{"compound": "diamond cubic Si", "system": "tin–chlorine complex (Sn(Si)–Cl(i)), net spin 0 μB at charge +1 and 1 μB at charge 0", "method": "HISS", "remark": "the pair isn't bound at some charges; one vibration describes it poorly; such values missed their lab check", "Huang Rhys factor (charge +1, from the geometry of charge 0)": 18, "effective phonon energy (charge +1, along the +1/0 configuration coordinate) [meV]": 14, "effective phonon energy (charge 0, along the +1/0 configuration coordinate) [meV]": 11, "emission width at 0 K (hole capture at charge 0) [eV]": 0.11}
{"compound": "low-cristobalite SiO2(101) (single-silanol coverage: 4.9 nm⁻²)", "system": "band of the bend of OH bonded to Si (mixed with the Si-O stretch of OH bonded to Si; motion of the slab's own bonds; one mode per cell) at the reacting site before the step O-SiMe3* + ZrCp(NMe2)3 → O-Zr(C5H5)(NMe2)2* + SiMe3(NMe2) (earlier: SiMe3(NMe2) binds at O-H and loses NMe2 as HNMe2), 1.6 nm² cell", "method": "r2SCAN+rVV10", "share of the named motion in the band [%]": 63}
{"compound": "reaction VCl4(g) + SiH2Cl2(g) → V(SiHCl2)Cl3(g) + HCl(g)", "method": "ωB97M-V//ωB97X-D3(BJ)", "remark": "not checked against measurements", "reaction enthalpy at 298 K [kJ/mol]": 91.7, "Gibbs energy of reaction at 100 °C and 1 bar [kJ/mol]": 93.2, "Gibbs energy of reaction at 200 °C and 1 bar [kJ/mol]": 94.7, "Gibbs energy of reaction at 300 °C and 1 bar [kJ/mol]": 96.1, "Gibbs energy of reaction at 400 °C and 1 bar [kJ/mol]": 97.7}
{"compound": "transition state for the insertion reaction SiF4 + GeH2 → GeH2FSiF3 in the gas phase", "system": "singlet path", "method": "ωB97X-D3(BJ)", "magnitude of the imaginary frequency [cm-1]": 115, "total Hirshfeld charge on the first reactant's atoms [e]": -0.23}